Simulation summary

crystal  symmetry  theory  DOS near E_F (about ±0.2 eV) [states/eV per atom]  near-E_F spin polarization [%]  maximum atom-resolved spin moment [μ_B]
Mo2ReS6  P3m1  GGA-PBEsol  0.420  7.97  0.178